Simulation summary

## vacant O site near the interface of orthorhombic-phase Hf0.5Zr0.5O2(100) on amorphous SiO2, 5.0 Å into the amorphous SiO2 from interface 1, total charge 0, reaction: Si-Si + HF → Si-F + H-Si
DFT-HSE06 results
remark: one path at one site in one model; may include a change elsewhere in the stack; not checked against measurements
initial-state energy, E_IS, with the lone neutral site and HF in the gas phase as the energy zero: -0.27 eV
energy at the top of the minimum-energy path relative to the unreacted neutral site and isolated HF: 1.17 eV
energy of the final state with respect to the neutral site plus free HF: -1.81 eV

## regular Si-O bond near the interface of SiO2 on Si0.5Ge0.5(001) strained to Si, 0.8 Å into the amorphous SiO2 from interface 1, total charge 0, reaction: Si-O + HF → Si-F + H-O
DFT-r2SCAN results
remark: one path at one site in one model; an end point may not be fully relaxed; not checked against measurements
initial-state energy, E_IS, with the lone neutral site and HF in the gas phase as the energy zero: -0.19 eV
energy at the top of the minimum-energy path relative to the unreacted neutral site and isolated HF: 1.50 eV
energy of the final state with respect to the neutral site plus free HF: 1.11 eV